Computed values

- K4N8TiU3 (space group C2): DFT-HSE06 calculated energy band gap 2.55 eV
- AsGa2MnO8 (space group Cmmm): r2SCAN+U local magnetic moment on Mn 2.53 Bohr magnetons